Relaxed structures from a DFT study of Al on Ga's site near the interface of pseudomorphic Al0.25Ga0.75N on GaN(0001)

They can include metastable forms and reference structures, such as a clean host or a free molecule. Learned potentials proposed many of the starting structures, and made any amorphous part.

A periodic cell (Al21Ga139N160, charge -1, net moment 1 μB), relaxed in r2SCAN:
320
Lattice="12.7344 0 0 0 11.0283 0 0 0 25.7721" pbc="T T T"
N -0.001 1.839 0.711
N 3.183 1.837 0.665
N 6.366 1.839 0.711
N 9.55 1.837 0.665
N 1.589 4.593 0.711
N 4.776 4.593 0.711
N 7.956 4.593 0.711
N 11.143 4.593 0.711
N -0.001 7.351 0.665
N 3.182 7.353 0.711
N 6.366 7.351 0.665
N 9.55 7.353 0.711
N 1.592 10.107 0.711
N 4.772 10.107 0.711
N 7.96 10.107 0.711
N 11.14 10.107 0.711
Ga 1.596 0.921 1.339
Ga 4.769 0.921 1.339
Ga 7.963 0.921 1.339
Ga 11.136 0.921 1.339
Ga 3.182 3.669 1.339
Ga 9.55 3.669 1.339
Ga 1.585 6.435 1.339
Ga 4.779 6.435 1.339
Ga 7.953 6.435 1.339
Ga 11.147 6.435 1.339
Ga -0.001 9.183 1.339
Ga 6.366 9.183 1.339
Ga -0.001 3.675 1.351
Ga 6.366 3.675 1.351
Ga 3.182 9.189 1.351
Ga 9.55 9.189 1.351
N 1.593 0.919 3.293
N 4.773 0.919 3.293
N 7.96 0.919 3.294
N 11.14 0.919 3.293
N -0.001 3.675 3.301
N 3.182 3.673 3.293
N 6.366 3.675 3.301
N 9.55 3.673 3.294
N 1.589 6.433 3.294
N 4.776 6.433 3.294
N 7.956 6.433 3.293
N 11.144 6.433 3.294
N -0.001 9.187 3.293
N 3.183 9.189 3.301
N 6.366 9.187 3.294
N 9.55 9.19 3.301
Ga -0.001 1.836 3.933
Ga 3.183 1.837 3.937
Ga 6.366 1.836 3.934
Ga 9.55 1.837 3.938
Ga 1.592 4.594 3.935
Ga 4.773 4.595 3.934
Ga 7.959 4.595 3.933
Ga 11.141 4.595 3.934
Ga -0.001 7.352 3.937
Ga 3.183 7.351 3.934
Ga 6.366 7.351 3.937
Ga 9.55 7.35 3.933
Ga 1.59 10.109 3.933
Ga 4.775 10.109 3.935
Ga 7.957 10.109 3.934
Ga 11.143 10.109 3.935
N -0.001 1.837 5.888
N 3.182 1.838 5.89
N 6.365 1.837 5.889
N 9.55 1.837 5.891
N 1.591 4.594 5.89
N 4.773 4.595 5.889
N 7.958 4.595 5.888
N 11.142 4.595 5.889
N -0.001 7.353 5.891
N 3.182 7.352 5.889
N 6.366 7.352 5.89
N 9.55 7.351 5.888
N 1.59 10.109 5.888
N 4.774 10.11 5.89
N 7.957 10.109 5.888
N 11.143 10.11 5.89
Ga 1.59 0.918 6.526
Ga 4.773 0.919 6.529
Ga 7.957 0.918 6.527
Ga 11.143 0.919 6.529
Ga -0.001 3.674 6.529
Ga 3.182 3.674 6.529
Ga 6.366 3.676 6.527
Ga 9.55 3.676 6.527
Ga 1.591 6.433 6.527
Ga 4.773 6.433 6.527
Ga 7.958 6.433 6.526
Ga 11.141 6.433 6.527
Ga 0 9.191 6.529
Ga 3.181 9.191 6.529
Ga 6.366 9.19 6.527
Ga 9.55 9.19 6.526
N 1.591 0.919 8.478
N 4.772 0.92 8.486
N 7.958 0.919 8.483
N 11.145 0.92 8.486
N 0 3.673 8.488
N 3.182 3.673 8.486
N 6.366 3.676 8.484
N 9.55 3.677 8.482
N 1.591 6.433 8.481
N 4.773 6.433 8.482
N 7.958 6.433 8.481
N 11.143 6.433 8.482
N 0.002 9.193 8.486
N 3.18 9.192 8.488
N 6.366 9.19 8.481
N 9.55 9.19 8.484
Ga 0.004 1.834 9.129
Ga 3.178 1.836 9.126
Ga 6.365 1.837 9.119
Ga 9.551 1.838 9.117
Ga 1.592 4.596 9.119
Ga 4.773 4.595 9.119
Ga 7.959 4.596 9.119
Ga 11.141 4.595 9.119
Ga 0 7.353 9.117
Ga 3.182 7.352 9.119
Ga 6.366 7.352 9.117
Ga 9.55 7.351 9.119
Ga 1.59 10.115 9.129
Ga 4.776 10.11 9.12
Ga 7.957 10.11 9.119
Ga 11.143 10.11 9.12
N 0.039 1.813 11.093
N 3.142 1.815 11.088
N 6.361 1.835 11.076
N 9.555 1.838 11.071
N 1.593 4.598 11.075
N 4.766 4.593 11.076
N 7.96 4.596 11.076
N 11.144 4.593 11.076
N 9.551 7.348 11.076
N 0.002 7.359 11.071
N 3.179 7.356 11.076
N 6.364 7.351 11.071
N 4.776 10.111 11.075
N 7.955 10.11 11.076
N 11.144 10.112 11.075
N 1.588 10.158 11.093
Al 1.592 0.921 11.709
Ga 4.763 0.921 11.711
Ga 7.959 0.92 11.712
Ga 11.149 0.921 11.711
Ga 0.004 3.668 11.7
Ga 3.177 3.666 11.711
Ga 6.364 3.676 11.702
Ga 9.551 3.675 11.713
Ga 1.589 6.436 11.713
Ga 4.772 6.434 11.712
Ga 7.956 6.434 11.713
Ga 11.147 6.435 11.712
Ga 0.005 9.198 11.711
Ga 3.176 9.2 11.7
Ga 6.365 9.188 11.712
Ga 9.55 9.19 11.701
N 1.623 0.938 13.619
N -0.001 3.676 13.649
N 6.366 3.676 13.65
N 3.183 9.191 13.649
N 9.55 9.19 13.65
N 4.743 0.937 13.673
N 7.989 0.937 13.673
N 11.111 0.937 13.673
N 3.182 3.64 13.673
N 9.55 3.64 13.674
N 1.56 6.452 13.674
N 4.805 6.451 13.674
N 7.927 6.451 13.674
N 11.174 6.451 13.674
N 0 9.155 13.673
N 6.367 9.154 13.674
Ga 0.006 1.835 14.277
Al 3.176 1.834 14.264
Ga 6.365 1.838 14.287
Al 9.551 1.838 14.274
Ga 1.591 4.596 14.287
Ga 4.774 4.594 14.287
Ga 7.957 4.594 14.288
Ga 11.143 4.594 14.287
Al 0 7.353 14.275
Ga 3.182 7.354 14.287
Al 6.366 7.351 14.275
Ga 9.55 7.352 14.287
Ga 1.592 10.117 14.277
Ga 4.775 10.109 14.287
Ga 7.959 10.109 14.287
Ga 11.141 10.109 14.287
N 3.179 1.836 16.161
N 9.55 1.838 16.169
N 0.002 1.872 16.237
N 6.365 1.873 16.245
N 1.559 4.577 16.244
N 4.805 4.576 16.245
N 7.926 4.576 16.246
N 11.173 4.576 16.245
N -0.001 7.352 16.169
N 3.182 7.388 16.245
N 6.366 7.351 16.17
N 9.55 7.387 16.245
N 1.622 10.094 16.238
N 4.743 10.091 16.244
N 7.989 10.091 16.245
N 11.11 10.091 16.244
Ga 1.597 0.922 16.847
Ga 4.766 0.922 16.844
Ga 7.964 0.922 16.847
Ga 11.137 0.922 16.844
Al -0.001 3.674 16.84
Ga 3.182 3.666 16.844
Al 6.365 3.675 16.843
Ga 9.55 3.668 16.847
Ga 1.584 6.436 16.847
Ga 4.78 6.436 16.847
Ga 7.952 6.436 16.848
Ga 11.148 6.436 16.847
Ga 0 9.184 16.844
Al 3.181 9.191 16.84
Ga 6.366 9.182 16.847
Al 9.55 9.19 16.843
N -0.001 3.674 18.733
N 6.366 3.675 18.735
N 3.181 9.19 18.733
N 9.55 9.189 18.735
N 1.624 0.937 18.804
N 4.74 0.938 18.803
N 7.991 0.937 18.805
N 11.109 0.938 18.803
N 3.182 3.636 18.803
N 9.55 3.637 18.805
N 1.557 6.451 18.805
N 4.807 6.451 18.805
N 7.925 6.451 18.805
N 11.175 6.451 18.805
N 0 9.151 18.803
N 6.366 9.151 18.805
Ga -0.001 1.844 19.409
Al 3.182 1.837 19.408
Ga 6.366 1.843 19.408
Al 9.55 1.837 19.407
Ga 1.585 4.59 19.407
Ga 4.779 4.59 19.408
Ga 7.952 4.591 19.409
Ga 11.148 4.59 19.408
Al -0.001 7.351 19.407
Ga 3.182 7.358 19.408
Al 6.366 7.351 19.408
Ga 9.55 7.358 19.409
Ga 1.596 10.105 19.409
Ga 4.768 10.105 19.408
Ga 7.963 10.105 19.409
Ga 11.136 10.105 19.408
N 3.182 1.837 21.296
N 9.55 1.837 21.296
N -0.001 7.351 21.296
N 6.366 7.351 21.296
N -0.001 1.875 21.366
N 6.366 1.875 21.366
N 1.557 4.574 21.366
N 4.807 4.575 21.366
N 7.925 4.575 21.367
N 11.175 4.575 21.366
N 3.182 7.389 21.366
N 9.55 7.389 21.367
N 1.624 10.089 21.366
N 4.741 10.089 21.366
N 7.991 10.089 21.367
N 11.108 10.089 21.366
Ga 1.597 0.922 21.971
Ga 4.768 0.921 21.971
Ga 7.964 0.922 21.971
Ga 11.135 0.921 21.971
Al -0.001 3.675 21.972
Ga 3.182 3.667 21.971
Al 6.366 3.675 21.972
Ga 9.55 3.667 21.971
Ga 1.584 6.436 21.971
Ga 4.781 6.436 21.971
Ga 7.951 6.436 21.972
Ga 11.148 6.436 21.971
Al 3.182 9.189 21.972
Ga 6.366 9.181 21.971
Al 9.55 9.189 21.972
Ga 12.733 9.181 21.971
N 1.626 0.938 23.927
N 4.739 0.938 23.927
N 7.993 0.938 23.927
N 11.107 0.938 23.927
N 3.182 3.634 23.927
N 9.55 3.634 23.927
N -0.001 3.675 23.863
N 6.366 3.675 23.863
N 1.556 6.452 23.927
N 4.809 6.452 23.927
N 7.923 6.452 23.927
N 11.177 6.452 23.927
N -0.001 9.148 23.927
N 6.366 9.149 23.927
N 3.182 9.189 23.863
N 9.55 9.189 23.863
Ga -0.001 1.841 24.532
Al 3.183 1.837 24.54
Ga 6.366 1.841 24.532
Al 9.55 1.837 24.54
Ga 1.587 4.592 24.532
Ga 4.778 4.591 24.532
Ga 7.954 4.591 24.532
Ga 11.145 4.591 24.532
Al -0.001 7.351 24.54
Ga 3.182 7.355 24.532
Al 6.366 7.351 24.54
Ga 9.55 7.356 24.532
Ga 1.595 10.106 24.532
Ga 4.77 10.106 24.532
Ga 7.962 10.106 24.532
Ga 11.137 10.106 24.532

A periodic cell (Al21Ga139N160), relaxed in r2SCAN:
320
Lattice="12.7344 0 0 0 11.0283 0 0 0 25.7721" pbc="T T T"
N -0.001 1.841 0.713
N 3.183 1.839 0.668
N 6.367 1.84 0.713
N 9.55 1.839 0.668
N 1.589 4.595 0.713
N 4.776 4.595 0.713
N 7.957 4.595 0.713
N 11.144 4.595 0.713
N 0 7.353 0.668
N 3.183 7.354 0.713
N 6.366 7.353 0.668
N 9.55 7.355 0.713
N 1.593 10.109 0.713
N 4.773 10.109 0.713
N 7.96 10.109 0.713
N 11.14 10.109 0.713
Ga 1.596 0.923 1.338
Ga 4.77 0.922 1.338
Ga 7.963 0.923 1.339
Ga 11.137 0.922 1.339
Ga 3.183 3.671 1.339
Ga 9.55 3.671 1.339
Ga 1.586 6.437 1.339
Ga 4.78 6.437 1.339
Ga 7.953 6.437 1.338
Ga 11.147 6.437 1.339
Ga -0.001 9.185 1.339
Ga 6.366 9.185 1.339
Ga -0.001 3.677 1.35
Ga 6.366 3.676 1.35
Ga 3.183 9.191 1.35
Ga 9.55 9.191 1.35
N 1.593 0.92 3.295
N 4.773 0.92 3.295
N 7.96 0.921 3.295
N 11.14 0.92 3.295
N -0.001 3.676 3.302
N 3.183 3.675 3.295
N 6.366 3.676 3.302
N 9.55 3.674 3.295
N 1.589 6.435 3.296
N 4.776 6.435 3.295
N 7.956 6.435 3.295
N 11.144 6.435 3.295
N -0.001 9.189 3.295
N 3.183 9.191 3.302
N 6.366 9.189 3.295
N 9.55 9.191 3.303
Ga -0.001 1.838 3.933
Ga 3.183 1.839 3.936
Ga 6.366 1.837 3.933
Ga 9.55 1.838 3.937
Ga 1.592 4.596 3.934
Ga 4.774 4.596 3.933
Ga 7.959 4.596 3.932
Ga 11.141 4.596 3.933
Ga -0.001 7.353 3.937
Ga 3.183 7.352 3.933
Ga 6.366 7.353 3.936
Ga 9.55 7.352 3.932
Ga 1.59 10.11 3.933
Ga 4.775 10.11 3.934
Ga 7.957 10.11 3.933
Ga 11.143 10.11 3.934
N 0 1.838 5.888
N 3.183 1.838 5.889
N 6.366 1.838 5.889
N 9.551 1.838 5.891
N 1.591 4.595 5.89
N 4.774 4.595 5.889
N 7.959 4.595 5.888
N 11.143 4.595 5.889
N 0 7.354 5.891
N 3.183 7.353 5.889
N 6.366 7.352 5.89
N 9.55 7.352 5.888
N 1.591 10.11 5.888
N 4.774 10.11 5.89
N 7.958 10.11 5.888
N 11.143 10.11 5.89
Ga 1.591 0.919 6.525
Ga 4.774 0.92 6.528
Ga 7.958 0.919 6.526
Ga 11.144 0.92 6.528
Ga -0.001 3.675 6.528
Ga 3.183 3.675 6.528
Ga 6.366 3.676 6.526
Ga 9.55 3.677 6.526
Ga 1.591 6.433 6.526
Ga 4.774 6.433 6.526
Ga 7.959 6.433 6.525
Ga 11.142 6.433 6.526
Ga 0.001 9.192 6.528
Ga 3.182 9.191 6.528
Ga 6.366 9.191 6.525
Ga 9.55 9.191 6.525
N 1.591 0.919 8.477
N 4.772 0.921 8.484
N 7.958 0.92 8.481
N 11.145 0.921 8.484
N 0 3.673 8.486
N 3.182 3.673 8.484
N 6.366 3.676 8.482
N 9.55 3.677 8.48
N 1.591 6.433 8.48
N 4.773 6.433 8.481
N 7.958 6.433 8.48
N 11.143 6.433 8.481
N 0.002 9.193 8.484
N 3.18 9.192 8.486
N 6.366 9.191 8.48
N 9.55 9.19 8.482
Ga 0.004 1.835 9.127
Ga 3.179 1.836 9.126
Ga 6.366 1.837 9.118
Ga 9.551 1.839 9.116
Ga 1.592 4.596 9.118
Ga 4.773 4.595 9.118
Ga 7.959 4.596 9.117
Ga 11.142 4.595 9.118
Ga 0 7.354 9.116
Ga 3.182 7.352 9.118
Ga 6.366 7.352 9.115
Ga 9.55 7.351 9.117
Ga 1.59 10.115 9.127
Ga 4.776 10.11 9.118
Ga 7.957 10.11 9.118
Ga 11.143 10.11 9.118
N 0.04 1.813 11.09
N 3.143 1.815 11.085
N 6.362 1.835 11.074
N 9.556 1.838 11.069
N 1.594 4.598 11.073
N 4.767 4.593 11.074
N 7.961 4.595 11.073
N 11.145 4.593 11.074
N 9.552 7.348 11.073
N 0.003 7.359 11.068
N 3.18 7.356 11.073
N 6.365 7.351 11.068
N 4.777 10.111 11.073
N 7.956 10.11 11.073
N 11.145 10.111 11.073
N 1.589 10.157 11.089
Al 1.593 0.92 11.707
Ga 4.763 0.92 11.711
Ga 7.96 0.92 11.711
Ga 11.15 0.921 11.71
Ga 0.004 3.667 11.699
Ga 3.178 3.665 11.711
Ga 6.365 3.676 11.701
Ga 9.552 3.675 11.712
Ga 1.59 6.435 11.712
Ga 4.773 6.434 11.711
Ga 7.957 6.434 11.712
Ga 11.147 6.435 11.711
Ga 0.005 9.198 11.71
Ga 3.177 9.199 11.699
Ga 6.366 9.188 11.711
Ga 9.551 9.19 11.7
N 1.623 0.938 13.617
N -0.001 3.676 13.646
N 6.366 3.676 13.647
N 3.183 9.191 13.646
N 9.55 9.19 13.647
N 4.744 0.937 13.67
N 7.99 0.938 13.671
N 11.112 0.937 13.67
N 3.182 3.641 13.67
N 9.55 3.641 13.671
N 1.56 6.452 13.671
N 4.805 6.451 13.671
N 7.927 6.451 13.671
N 11.174 6.452 13.671
N 0 9.156 13.67
N 6.367 9.154 13.671
Ga 0.007 1.835 14.277
Al 3.177 1.835 14.264
Ga 6.366 1.839 14.287
Al 9.551 1.838 14.274
Ga 1.591 4.596 14.286
Ga 4.774 4.595 14.287
Ga 7.958 4.595 14.287
Ga 11.143 4.595 14.287
Al 0 7.354 14.274
Ga 3.183 7.354 14.287
Al 6.366 7.352 14.274
Ga 9.551 7.352 14.287
Ga 1.592 10.118 14.277
Ga 4.775 10.109 14.286
Ga 7.959 10.109 14.287
Ga 11.142 10.109 14.286
N 3.18 1.836 16.16
N 9.551 1.839 16.168
N 0.003 1.873 16.235
N 6.366 1.874 16.243
N 1.56 4.578 16.242
N 4.805 4.577 16.243
N 7.927 4.577 16.243
N 11.173 4.577 16.243
N 0 7.353 16.168
N 3.183 7.389 16.243
N 6.367 7.352 16.168
N 9.55 7.388 16.243
N 1.622 10.095 16.235
N 4.744 10.092 16.242
N 7.989 10.092 16.243
N 11.111 10.092 16.242
Ga 1.597 0.923 16.848
Ga 4.767 0.923 16.844
Ga 7.964 0.923 16.847
Ga 11.137 0.923 16.845
Al 0 3.675 16.84
Ga 3.182 3.667 16.844
Al 6.366 3.676 16.843
Ga 9.55 3.669 16.848
Ga 1.585 6.437 16.847
Ga 4.78 6.437 16.848
Ga 7.952 6.437 16.848
Ga 11.149 6.437 16.848
Ga 0 9.185 16.845
Al 3.182 9.192 16.84
Ga 6.366 9.184 16.848
Al 9.55 9.191 16.843
N -0.001 3.675 18.733
N 6.366 3.677 18.735
N 3.182 9.191 18.733
N 9.55 9.191 18.735
N 1.624 0.939 18.804
N 4.741 0.939 18.802
N 7.991 0.939 18.804
N 11.11 0.939 18.802
N 3.183 3.637 18.802
N 9.55 3.638 18.804
N 1.558 6.452 18.804
N 4.808 6.453 18.804
N 7.925 6.453 18.805
N 11.175 6.453 18.804
N 0 9.153 18.802
N 6.366 9.152 18.804
Ga -0.001 1.845 19.409
Al 3.183 1.839 19.408
Ga 6.366 1.845 19.409
Al 9.55 1.838 19.408
Ga 1.585 4.591 19.408
Ga 4.78 4.592 19.409
Ga 7.953 4.592 19.41
Ga 11.148 4.592 19.409
Al 0 7.353 19.408
Ga 3.183 7.36 19.409
Al 6.366 7.353 19.409
Ga 9.55 7.359 19.41
Ga 1.597 10.107 19.41
Ga 4.768 10.107 19.408
Ga 7.964 10.106 19.41
Ga 11.137 10.107 19.408
N 3.183 1.839 21.297
N 9.55 1.838 21.297
N -0.001 7.353 21.297
N 6.367 7.353 21.298
N -0.001 1.877 21.367
N 6.366 1.876 21.367
N 1.558 4.576 21.366
N 4.807 4.577 21.367
N 7.925 4.576 21.368
N 11.175 4.577 21.367
N 3.183 7.391 21.367
N 9.55 7.391 21.367
N 1.624 10.091 21.367
N 4.742 10.091 21.366
N 7.991 10.091 21.367
N 11.109 10.091 21.367
Ga 1.598 0.923 21.972
Ga 4.768 0.923 21.972
Ga 7.965 0.923 21.972
Ga 11.135 0.923 21.972
Al -0.001 3.677 21.973
Ga 3.183 3.669 21.972
Al 6.366 3.676 21.973
Ga 9.55 3.669 21.972
Ga 1.585 6.437 21.971
Ga 4.781 6.437 21.972
Ga 7.952 6.437 21.972
Ga 11.149 6.437 21.972
Ga -0.001 9.183 21.972
Al 3.183 9.191 21.973
Ga 6.366 9.183 21.972
Al 9.55 9.191 21.973
N 1.626 0.94 23.929
N 4.74 0.94 23.929
N 7.993 0.94 23.929
N 11.107 0.94 23.929
N 3.183 3.636 23.929
N 9.55 3.636 23.929
N -0.001 3.677 23.866
N 6.366 3.676 23.866
N 1.556 6.454 23.928
N 4.809 6.454 23.929
N 7.923 6.454 23.929
N 11.177 6.454 23.929
N -0.001 9.15 23.929
N 3.183 9.191 23.866
N 6.366 9.15 23.929
N 9.55 9.191 23.866
Ga -0.001 1.843 24.532
Al 3.183 1.839 24.541
Ga 6.367 1.843 24.532
Al 9.55 1.839 24.541
Ga 1.587 4.594 24.532
Ga 4.778 4.593 24.532
Ga 7.954 4.593 24.532
Ga 11.146 4.593 24.532
Al -0.001 7.353 24.541
Ga 3.183 7.357 24.532
Al 6.367 7.353 24.541
Ga 9.55 7.357 24.532
Ga 1.595 10.107 24.532
Ga 4.771 10.107 24.532
Ga 7.962 10.108 24.532
Ga 11.138 10.107 24.532

A periodic cell (Al21Ga139N160, charge +1, net moment 1 μB), relaxed in r2SCAN:
320
Lattice="12.7344 0 0 0 11.0283 0 0 0 25.7721" pbc="T T T"
N 0 1.84 0.712
N 3.184 1.838 0.668
N 6.367 1.84 0.712
N 9.551 1.838 0.668
N 1.59 4.594 0.712
N 4.777 4.594 0.712
N 7.957 4.594 0.712
N 11.144 4.594 0.712
N 0.001 7.352 0.668
N 3.184 7.354 0.712
N 6.367 7.352 0.668
N 9.551 7.354 0.712
N 1.594 10.108 0.712
N 4.774 10.108 0.712
N 7.961 10.108 0.712
N 11.141 10.108 0.712
Ga 1.598 0.922 1.335
Ga 4.772 0.922 1.335
Ga 7.965 0.922 1.335
Ga 11.139 0.922 1.335
Ga 0.001 3.676 1.346
Ga 3.185 3.67 1.335
Ga 6.368 3.676 1.346
Ga 9.552 3.67 1.335
Ga 1.588 6.436 1.335
Ga 4.782 6.436 1.335
Ga 7.955 6.436 1.334
Ga 11.149 6.436 1.335
Ga 0.001 9.184 1.335
Ga 3.185 9.19 1.346
Ga 6.368 9.184 1.335
Ga 9.552 9.19 1.347
N 1.592 0.921 3.293
N 4.772 0.92 3.293
N 7.96 0.921 3.293
N 11.139 0.92 3.293
N -0.001 3.677 3.3
N 3.182 3.675 3.293
N 6.366 3.676 3.3
N 9.55 3.674 3.293
N 1.589 6.435 3.294
N 4.776 6.435 3.293
N 7.956 6.435 3.293
N 11.143 6.435 3.293
N 3.182 9.191 3.3
N 6.366 9.189 3.293
N 9.55 9.191 3.3
N 12.733 9.189 3.293
Ga 3.181 1.839 3.935
Ga 6.364 1.837 3.932
Ga 9.549 1.838 3.935
Ga 12.732 1.838 3.931
Ga 1.59 4.596 3.933
Ga 4.771 4.596 3.932
Ga 7.957 4.596 3.931
Ga 11.14 4.596 3.932
Ga 3.181 7.352 3.932
Ga 6.364 7.353 3.935
Ga 9.548 7.352 3.931
Ga 12.732 7.353 3.935
Ga 1.588 10.11 3.931
Ga 4.773 10.111 3.933
Ga 7.955 10.11 3.931
Ga 11.141 10.111 3.933
N 0 1.838 5.886
N 3.183 1.838 5.887
N 6.366 1.838 5.887
N 9.551 1.838 5.889
N 1.592 4.595 5.888
N 4.774 4.595 5.887
N 7.959 4.596 5.886
N 11.143 4.595 5.887
N 0 7.354 5.889
N 3.183 7.353 5.887
N 6.367 7.352 5.888
N 9.551 7.352 5.886
N 1.591 10.11 5.885
N 4.774 10.11 5.888
N 7.958 10.11 5.886
N 11.143 10.11 5.888
Ga 1.593 0.919 6.527
Ga 4.775 0.92 6.53
Ga 7.96 0.919 6.528
Ga 11.146 0.92 6.53
Ga 0.001 3.675 6.53
Ga 3.184 3.675 6.53
Ga 6.368 3.676 6.527
Ga 9.552 3.677 6.527
Ga 1.593 6.433 6.527
Ga 4.776 6.433 6.527
Ga 7.96 6.433 6.527
Ga 11.144 6.433 6.528
Ga 0.003 9.192 6.53
Ga 3.183 9.192 6.53
Ga 6.368 9.191 6.527
Ga 9.552 9.191 6.527
N 1.59 0.92 8.475
N 4.771 0.921 8.482
N 7.957 0.92 8.479
N 11.144 0.921 8.482
N -0.001 3.673 8.484
N 3.182 3.674 8.482
N 6.365 3.677 8.48
N 9.55 3.677 8.478
N 1.591 6.434 8.478
N 4.773 6.434 8.479
N 7.958 6.434 8.477
N 11.142 6.434 8.479
N 0.002 9.193 8.482
N 3.179 9.193 8.484
N 6.366 9.191 8.478
N 9.55 9.191 8.48
Ga 0.002 1.835 9.132
Ga 3.177 1.836 9.129
Ga 6.364 1.838 9.122
Ga 9.549 1.839 9.12
Ga 1.591 4.597 9.122
Ga 4.771 4.596 9.122
Ga 7.958 4.596 9.121
Ga 11.14 4.596 9.122
Ga 3.18 7.353 9.122
Ga 6.364 7.353 9.119
Ga 9.549 7.351 9.121
Ga 12.733 7.354 9.12
Ga 1.588 10.116 9.131
Ga 4.774 10.111 9.122
Ga 7.955 10.11 9.121
Ga 11.141 10.111 9.122
N 0.039 1.814 11.089
N 3.143 1.816 11.083
N 6.361 1.835 11.073
N 9.555 1.838 11.068
N 1.593 4.598 11.072
N 4.767 4.593 11.073
N 7.96 4.596 11.072
N 11.144 4.594 11.073
N 9.551 7.349 11.072
N 0.002 7.359 11.067
N 3.18 7.356 11.072
N 6.365 7.351 11.067
N 4.777 10.111 11.072
N 7.956 10.111 11.072
N 11.144 10.111 11.072
N 1.589 10.157 11.089
Al 1.593 0.921 11.712
Ga 4.764 0.921 11.715
Ga 7.96 0.921 11.716
Ga 11.15 0.921 11.715
Ga 0.005 3.668 11.704
Ga 3.178 3.666 11.715
Ga 6.366 3.676 11.705
Ga 9.552 3.675 11.716
Ga 1.59 6.435 11.717
Ga 4.773 6.434 11.716
Ga 7.957 6.434 11.716
Ga 11.148 6.435 11.716
Ga 0.006 9.198 11.715
Ga 3.178 9.199 11.704
Ga 6.366 9.188 11.716
Ga 9.552 9.191 11.705
N 1.622 0.938 13.617
N -0.001 3.677 13.647
N 6.366 3.677 13.647
N 3.183 9.191 13.647
N 9.55 9.191 13.647
N 4.743 0.937 13.67
N 7.989 0.938 13.67
N 11.111 0.938 13.67
N 3.182 3.641 13.67
N 9.55 3.641 13.671
N 1.56 6.452 13.671
N 4.805 6.452 13.671
N 7.927 6.451 13.671
N 11.174 6.452 13.671
N 0 9.156 13.67
N 6.367 9.155 13.671
Ga 0.006 1.835 14.281
Al 3.176 1.835 14.267
Ga 6.365 1.839 14.29
Al 9.551 1.839 14.277
Ga 1.59 4.596 14.29
Ga 4.773 4.595 14.29
Ga 7.957 4.595 14.291
Ga 11.143 4.595 14.29
Al 0 7.354 14.277
Ga 3.182 7.354 14.29
Al 6.366 7.352 14.278
Ga 9.55 7.353 14.291
Ga 1.591 10.118 14.281
Ga 4.774 10.11 14.29
Ga 7.958 10.11 14.291
Ga 11.141 10.11 14.29
N 3.18 1.837 16.161
N 9.55 1.839 16.169
N 0.002 1.873 16.237
N 6.366 1.874 16.244
N 1.56 4.578 16.243
N 4.805 4.577 16.244
N 7.927 4.577 16.245
N 11.173 4.578 16.244
N 0 7.353 16.169
N 3.183 7.389 16.244
N 6.366 7.352 16.169
N 9.55 7.388 16.244
N 1.622 10.095 16.237
N 4.744 10.092 16.243
N 7.989 10.092 16.244
N 11.111 10.092 16.243
Ga 1.597 0.923 16.849
Ga 4.767 0.923 16.846
Ga 7.965 0.923 16.849
Ga 11.137 0.923 16.847
Al 0 3.675 16.842
Ga 3.182 3.667 16.846
Al 6.366 3.676 16.845
Ga 9.55 3.669 16.85
Ga 1.585 6.437 16.849
Ga 4.78 6.437 16.85
Ga 7.952 6.437 16.85
Ga 11.149 6.437 16.849
Ga 0.001 9.185 16.847
Al 3.182 9.192 16.843
Ga 6.366 9.184 16.85
Al 9.55 9.191 16.845
N -0.001 3.675 18.735
N 6.366 3.676 18.737
N 3.182 9.191 18.735
N 9.55 9.191 18.737
N 1.624 0.939 18.805
N 4.741 0.939 18.804
N 7.991 0.939 18.806
N 11.11 0.939 18.804
N 3.183 3.637 18.804
N 9.55 3.638 18.806
N 1.558 6.452 18.806
N 4.807 6.453 18.806
N 7.925 6.452 18.806
N 11.175 6.453 18.806
N 0 9.153 18.804
N 6.366 9.152 18.806
Ga -0.001 1.845 19.409
Al 3.183 1.838 19.408
Ga 6.366 1.845 19.408
Al 9.55 1.838 19.408
Ga 1.585 4.591 19.408
Ga 4.78 4.592 19.408
Ga 7.953 4.592 19.409
Ga 11.148 4.592 19.408
Al 0 7.353 19.407
Ga 3.183 7.359 19.408
Al 6.366 7.352 19.408
Ga 9.55 7.359 19.409
Ga 1.597 10.106 19.409
Ga 4.768 10.107 19.408
Ga 7.964 10.106 19.409
Ga 11.137 10.107 19.408
N 3.183 1.838 21.299
N 9.551 1.838 21.299
N 0 7.353 21.299
N 6.367 7.352 21.299
N 0 1.876 21.369
N 6.367 1.876 21.368
N 1.559 4.576 21.368
N 4.808 4.576 21.368
N 7.926 4.576 21.369
N 11.175 4.576 21.369
N 3.183 7.391 21.368
N 9.551 7.39 21.369
N 1.624 10.091 21.369
N 4.742 10.091 21.368
N 7.991 10.091 21.369
N 11.11 10.091 21.368
Ga 1.598 0.923 21.969
Ga 4.769 0.923 21.969
Ga 7.965 0.923 21.969
Ga 11.136 0.923 21.969
Al 0 3.676 21.97
Ga 3.183 3.669 21.969
Al 6.367 3.676 21.97
Ga 9.551 3.669 21.969
Ga 1.585 6.437 21.968
Ga 4.781 6.437 21.969
Ga 7.952 6.437 21.969
Ga 11.149 6.437 21.969
Ga 0 9.183 21.969
Al 3.183 9.19 21.97
Ga 6.367 9.183 21.969
Al 9.551 9.19 21.97
N 1.626 0.939 23.93
N 4.74 0.939 23.929
N 7.993 0.939 23.929
N 11.107 0.939 23.93
N 3.183 3.636 23.929
N 9.55 3.636 23.929
N -0.001 3.676 23.866
N 6.366 3.676 23.866
N 1.556 6.453 23.929
N 4.809 6.453 23.929
N 7.923 6.453 23.93
N 11.177 6.454 23.929
N -0.001 9.15 23.929
N 3.183 9.19 23.866
N 6.366 9.15 23.929
N 9.55 9.191 23.866
Ga -0.001 1.842 24.527
Al 3.183 1.838 24.537
Ga 6.366 1.842 24.527
Al 9.55 1.838 24.537
Ga 1.587 4.593 24.527
Ga 4.778 4.593 24.527
Ga 7.954 4.593 24.527
Ga 11.145 4.593 24.527
Al -0.001 7.352 24.537
Ga 3.182 7.356 24.527
Al 6.366 7.352 24.537
Ga 9.55 7.356 24.527
Ga 1.594 10.107 24.527
Ga 4.771 10.107 24.527
Ga 7.962 10.107 24.527
Ga 11.138 10.107 24.527
